Computed values

| Crystal | System | Functional | Electronic DOS in a window of about ±0.4 eV centered on the Fermi energy [states/eV per atom] | M_tot per cell [Bohr magnetons] | max. atomic spin moment ms [Bohr magnetons] |
|---|---|---|---|---|---|
| β-MnO2 | neutral interstitial oxygen, 24-atom supercell | r2SCAN+rVV10 | 0.088 | 0.000 | 2.369 |